First-principles data

Within r2SCAN ΔSCF on r2SCAN+rVV10 geometries, a surface Ti atom (bonded to 7 Si, and to N of the adsorbate; 0.3 Å above the adsorbate-free surface's top heavy atom) beside intact adsorbed W(NtBu)2(NMe2)2 on clean C54-TiSi$_{2}$(001) slab (θ = 0.64 nm⁻²) (remark: its lab check passed, but had no case like this; the thin slab distorts; the surface is metastable, as it has a lower form; partly dissociated, with a bond stretched by over 18%; its calibration, in a metal, may not carry over; a bond of the surface opens) is found to have a core-level Ti 2p3/2 binding energy (from the Fermi level, calibrated to one measured line) of 454.16 eV.
Within PBEsol ΔSCF on r2SCAN+rVV10 geometries, a Ti atom (in F3Ti; bonded to 3 F, and to 2 O of the surface) of the adsorbed product of the step O-H* + TiF4 → O-TiF3* + HF on hydroxyl-covered anatase TiO$_{2}$(001) with a terminal OH density of 4.7 × 10¹⁴ cm⁻² (θ = 0.78 nm⁻²) (remark: its lab check passed, but had no case like this; the real surface's full reconstruction is left out; its calibration, in a metal, may not carry over; the product may have lower forms; less sure, as electrons probably drifted into a level that the hole pulls down; less sure for a transition metal in a compound) is found to have a core-level Ti 2p3/2 binding energy (from the vacuum level of the adsorbate-free surface, calibrated to one measured line) of 463.67 eV.
A Ti atom (in I3Ti; bonded to 3 I, and to 2 O of the surface) of reacted TiI4 (split into I3Ti (on Hf and O) and I (on Hf)) on clean monoclinic HfO$_{2}$($\bar{1}$11) surface (θ = 0.76 nm⁻²) was studied in HSE06 ΔSCF on r2SCAN+rVV10 geometries (remark: its lab check passed, but had no case like this; its calibration, in a metal, may not carry over; other products may be lower; less sure, as electrons probably drifted into a level that the hole pulls down; less sure for a transition metal in a compound), where its core-level Ti 2p3/2 binding energy (from the vacuum level of the adsorbate-free surface, calibrated to one measured line) equals 462.41 eV.
A surface Ti atom (bonded to H and 5 N; 0.1 Å above the adsorbate-free surface's top heavy atom; one of 2 alike) beside the adsorbed product of the step H2 → H* + H* (H2 dissociates at a bond to H) on pristine TiN(100) (θ = 0.86 nm⁻²) was studied in RPBE ΔSCF on r2SCAN+rVV10 geometries (remark: its lab check passed, but had no case like this; its calibration, in a metal, may not carry over; the product may have lower forms), where its core-level Ti 2p3/2 binding energy (from the Fermi level, calibrated to one measured line) equals 454.93 eV.
Within RPBE ΔSCF on r2SCAN+rVV10 geometries, a surface Ti atom (bonded to H and 9 Ti, and to 2 O of the adsorbate; 0.1 Å above the adsorbate-free surface's top heavy atom) beside reacted hexafluoroacetylacetone (enol) (split into C5HF4O2 (on Ti), 2 × F (on Ti) and H (on Ti)) on clean Ti(0001) (θ = 0.84 nm⁻²) (remark: its lab check passed, but had no case like this; other products may be lower) is found to have a core-level Ti 2p3/2 binding energy (from the Fermi level, calibrated to one measured line) of 454.07 eV and a core-level Ti 2p3/2 binding-energy shift (relative to the substrate's own line) of 0.33 eV.